monoclinic Sr2HfTaO6 (space group P21/c) / r2SCAN+rVV10, from the Fermi surface / directionally averaged Drude plasma energy: 3.49 eV
corundum-type In2S3 / derived from AMSET without the carriers' screening of phonons (r2SCAN's bands fitted to HSE06's, with spin-orbit coupling), and from the phonons' Boltzmann equation (r2SCAN) / maximum n-type thermoelectric figure of merit at room temperature using the computed κL: 0.02
hexagonal LuBO3 (space group P-62c), gap: HSE06, wavelength: 589, thickness: 500 / r2SCAN / calculated Kane energy EP of the lowest direct interband transition: 0.00 eV
hexagonal MgNi2Ga (space group P63/mmc), NSP calculation / r2SCAN / crystallographic density Dx: 6.37 g/cm^3 / cohesive energy Ec: 3.73 eV/atom / N(EF): 0.514 per eV per atom
orthorhombic CuMgVO4(OH) (space group P212121), temperature: 300 / HSE06 (remark: without scattering by spins) / maximum directional lattice thermal conductivity κ_lat at room temperature (BTE with HSE06 force constants): 2.79 W/m-K / isotopically pure mean κL at room temperature (HSE06, BTE): 2.31 W/m-K / lattice thermal conductivity κa at room temperature (Boltzmann transport, HSE06 hybrid functional): 1.74 W/m-K / lattice contribution to the thermal conductivity along b at room temperature (Boltzmann transport, HSE06 hybrid functional): 2.31 W/m-K / BTE-predicted c-direction phonon thermal conductivity κph at room temperature in HSE06: 2.79 W/m-K
ZnGeN2 (space group Pmc21), temperature: 300, grain: 20 / r2SCAN / LTC in the direction of easiest heat flow at room temperature from the phonon Boltzmann equation at the r2SCAN level: 84.30 W/m-K / isotopically pure average lattice thermal conductivity at room temperature (r2SCAN, BTE): 80.54 W/m-K / 4-phonon to total scattering rate ratio for heat-carrying modes (phonon BTE, r2SCAN, 300 K): 3.9 % / mean free path above which phonons carry half of the heat at room temperature (Boltzmann transport, r²SCAN): 414.6 nm / lattice thermal conductivity along the a axis at room temperature from the Boltzmann transport equation with r2SCAN: 84.30 W/m-K / κph(300 K) parallel to b from the Peierls–Boltzmann equation at the r²SCAN level: 59.79 W/m-K
Sb2Se3 (space group P21/m) / r2SCAN+rVV10 / crystallographic density Dx: 5.58 g/cm^3 / cohesive energy Ec: 3.01 eV/atom; vs expt.: Sb2Se3 (Pnma): cohesive energy = 2.82 eV per atom (heats of formation); Sb2Se3 (orthorhombic, Pnma): density = 5.81 g/cm³
tetragonal Ge3Si (space group P-4m2) / r2SCANh / calculated Eg^dir: 1.27 eV / calculated band gap with SOC: 0.91 eV / crystallographic density Dx: 4.67 g/cm^3 / energy relative to competing phases: 7 meV/atom